Computed values

crystal, space group, case, method, remark, result, lab value
Sc2VN3, P-3m1, "(10-10) surface, 7.9 Å film", RPBE, -, work function φ 2.4 eV, -
Nb2AsP, Imm2, "(010) surface, 6.9 Å film", rev-vdW-DF2, -, DOS near EF (about ±0.2 eV) 0.653 states/eV per atom, -
Ni4GeSi3, Pm, -, DFT-PBEsol, doubtful: it includes the strain energy of another functional's geometry, E_f -0.5 eV per atom, -
Pb5S3Te2, R-3m, -, MACE-MPA-0 (machine-learned potential), -, K0 43 GPa, -
Na2CuO2, Immm, "(010)-oriented surface, film 9.1 angstroms in thickness", DFT-r2SCAN, -, work function φ 3.3 eV, -
Sc2InN3, Immm, "(010)-oriented surface, film 9.2 angstroms in thickness", DFT-r2SCAN, -, EA 2.6 eV, -
Na3Cl2I, P-3m1, -, DFT-PBE, -, unit-cell edge length a 4.226 Å; lattice constant c 10.35 Å, -
pyrite-type CdSe2, -, "(001)-oriented surface, film 13.5 angstroms in thickness", DFT-r2SCAN, doubtful: it includes the strain energy of another functional's geometry, specific surface energy 0.3 J/m2, -
InGa4N5, I-4, "Se at the N position (next to 4 Ga), site fraction 1/15", LAK, doubtful: it includes the strain energy of another functional's geometry, substitutional energy 2.6 eV, -
stishovite (SiO2), P42/mnm, "(110) surface, 8.9 Å film", DFT-r2SCAN, -, VBM depth below vacuum 8.1 eV, SiO2 (amorphous): ionisation energy 9.4 eV
MgZnSe2, R3m, "(11-20)-oriented surface, film 8.1 angstroms in thickness", HSE06@PBE, -, EA 3.2 eV, -
LiScTeSe, R3m, -, PET-OMat-S+D3(BJ) (machine-learned potential), -, atomic volume 28 Å^3/atom, -
dihafnium sulfide, P63/mmc, -, SevenNet-0 (machine-learned potential), -, E_f -1.0 eV per atom, -
CdZn2O3, P21, "Ni substituting for Zn (site 2 of 2), 1 in 8", r2SCAN+rVV10, -, calculated gap between the highest occupied and lowest unoccupied levels 0.000 eV, -
MnNi2TiO6, R3, "Pb at the Ni position (site 1 of 2), site fraction 1/8", DFT-PBE, -, net spin magnetic moment per cell 2 Bohr magnetons; highest spin moment of any atom 2.458 Bohr magnetons, -
InGaSeTe, Cm, "two-dimensional crystal, 1 layer thick", GLLB-SC, -, hole effective mass mh* harmonically averaged over directions 0.247 m_e, -
HfTi2N3, P-3m1, "neutral Hf vacancy, 48-atom cell, from the pure elements", PET-OMAD-S (machine-learned potential), -, defect formation enthalpy ΔHf 2.8 eV, -
HfZrTaSe6, P312, "sheet, 1 layer", DFT (LDA), -, calculated band gap Eg 0.0 eV, -
InAl2N3, Cm, -, PBEsol+D3(BJ), -, E_f -1.1 eV per atom, -
ZrSeTe, P3m1, "neutral vacant Te site, calculated in a cell of 27 atoms", vdW-DF, -, DOS near EF (about ±0.4 eV) 0.364 states/eV per atom, -
fcc nickel, -, "(001)-oriented surface, film 6.9 angstroms in thickness", DFT-PBEsol, -, DOS near EF (about ±0.2 eV) 1.779 states/eV per atom; spin polarisation near the Fermi level -82.74 %; highest spin moment of any atom 0.763 Bohr magnetons, -
NbW3S4Te4, R3m, -, PBE+D3(BJ), -, calculated band gap Eg 0.0 eV, -
Cd3Hg3Se2STe3, Cm, "neutral Te-on-Se antisite, 36-atom cell", DFT-PBEsol, -, mean outward NN displacement Δr around the defect 0.122 Å; maximum atomic displacement in the host lattice 0.187 Å, -
MnP-type zirconium monotelluride, -, -, DFT-PBEsol, -, DOS near EF (about ±0.2 eV) 0.394 states/eV per atom, -
YIn3, -, "(111) film, about 10 Å thick", DFT-PBE, doubtful, DOS near EF (about ±0.2 eV) 0.483 states/eV per atom, -
MgSn4GeO6, Pmm2, -, r2SCAN+rVV10, -, ρ 5.586 g/cm^3; average distance from each atom to its closest neighbor 2.077 Å; unit-cell edge length a 3.795 Å; unit-cell edge length b 11.11 Å; lattice constant c 4.708 Å; average nearest-neighbor distance around Sn (CN = 4) 2.202 Å, -
ScCl3, R-3, "sheet, 4 layers", PET-OMat-S+D3(BJ) (machine-learned potential), -, cleavage energy 0.2 J/m2, -
AgCuIn4, I422, "Li at the Ag position, site fraction 1/4", MACE-MPA-0 (machine-learned potential), -, substitutional energy -0.5 eV, -
Al, Fm-3m, "neutral H interstitial, 27-atom cell", optB86b-vdW, "doubtful: the k-mesh, or the interpolation on it, may be too coarse", DOS near EF (about ±0.4 eV) 0.421 states/eV per atom, -
TaNbW2S8, Imm2, "neutral vacant W site, 24-atom host supercell, chemical potentials taken from the elemental phases", vdW-DF-C09, doubtful: it includes the strain energy of another functional's geometry, defect formation enthalpy ΔHf 5.9 eV, -
MgO, Fm-3m, "F substituting for O, 1 in 16", DFT-PBEsol, doubtful, net spin magnetic moment per cell 0.337 Bohr magnetons; highest spin moment of any atom 0.006 Bohr magnetons, -
GaAl4As5, I-4, "(100)-oriented surface, film 18.0 angstroms in thickness", DFT-PBE, -, VBM depth below vacuum 5.0 eV, -